formula	space group	theory	modulus of elasticity in shear [GPa]	elastic modulus [GPa]
PaCaF6	P321	r²SCAN	37	97